r2SCAN+rVV10 gives Ni on W's site in free-standing monolayer 2H-WS2 (remark: a lower bound, as the guest's own compounds aren't counted; not checked against measurements) a formation energy of the neutral defect under W-rich conditions, with μ_Ni referenced to fcc Ni of 4.44 eV and a formation energy of the neutral defect under S-rich conditions, with μ_Ni referenced to fcc Ni of 1.89 eV.

hybrid DFT (HSE06) gives N on Se's site in free-standing monolayer 2H-MoSe2 (remark: not checked against measurements) an E^f[D^0] with N2 gas and solid Se as reservoirs of 1.89 eV.

rev-vdW-DF2 predicts that Zr on W's site beside O on Se's site in free-standing monolayer 2H-WSe2 (remark: a lower bound, as the guest's own compounds aren't counted; not checked against measurements) has a defect formation energy (DFE) at q = 0, W-rich, with Zr relative to hcp Zr and O relative to O2 gas of -4.00 eV and a defect formation energy (DFE) at q = 0, Se-rich, with Zr relative to hcp Zr and O relative to O2 gas of -4.74 eV.

r2SCAN+rVV10 gives carbon atom replacing sulfur in a free-standing 2H-MoS2 monolayer (remark: a lower bound, as the guest's own compounds aren't counted; not checked against measurements) a ΔHf of the neutral defect, Mo-rich, C referenced to graphite of 2.49 eV and a ΔHf of the neutral defect, S-rich, C referenced to graphite of 3.88 eV.